DFT results

HSE06 predicts that SrZnOS in Cmcm has a net spin moment of 0.00 Bohr magnetons per atom.
r2SCAN predicts that orthorhombic Ba2ZnF6 in Cmce, #64 has a net spin moment of 0.00 Bohr magnetons per atom.
r²SCAN+rVV10 predicts that cubic ordered Mg0.25Cd0.75S in P-43m, #215 has a net spin moment of 0.00 Bohr magnetons per atom.
r2SCAN predicts that cubic MnRhBe2 in Fm-3m, #225 has a net spin moment of 0.83 Bohr magnetons per atom.
MS2 gives orthorhombic Y2Cu2Sn in Cmmm, #65 a net spin moment of 0.00 Bohr magnetons per atom.
HSE06+D3 gives orthorhombic SrLu2S4 in Pnma, #62 a net spin moment of 0.00 Bohr magnetons per atom.
HSE06 predicts that BaSr2Ti2O7 in I4/mmm has a net spin moment of 0.00 Bohr magnetons per atom.
r²SCAN+rVV10 predicts that triclinic HgI7 in P-1, #2 has a net spin moment of 0.00 Bohr magnetons per atom.
HSEsol gives Tl2SeBr4 in I4/mmm a net spin moment of 0.00 Bohr magnetons per atom.
r²SCAN+rVV10 predicts that monoclinic Bi2AsS2 in C2/m, #12 has a net spin moment of 0.00 Bohr magnetons per atom.
r2SCAN predicts that LiGe2N3 in Cmc21 has a net spin moment of 0.00 Bohr magnetons per atom.
r2SCAN predicts that orthorhombic Pt3Ge2 in Cmcm, #63 has a net spin moment of 0.00 Bohr magnetons per atom.
r2SCAN gives cubic NbPt6Ga in Fm-3m, #225 a net spin moment of 0.00 Bohr magnetons per atom.
r2SCAN gives orthorhombic Sr3Pt2Sn2 in Pbcm, #57 a net spin moment of 0.00 Bohr magnetons per atom.
r²SCAN+rVV10 predicts that La4Te3S in Pm-3m has a net spin moment of 0.00 Bohr magnetons per atom.
r2SCAN predicts that orthorhombic Pu2Ir2Zn in Immm, #71 (remark: the magnetic order is undecided) has a net spin moment of 0.00 Bohr magnetons per atom.